Calculations on MnFe3O5 (space group Cmcm) (gap: HSE06, wavelength: 279, period: 113, width: 34, height: 169) with r²SCAN+U with the gap of HSE06, with independent particles yield a real part of the film's complex refractive index at 279 nm of 2.41 and an extinction coefficient k of the film at 279 nm of 1.01.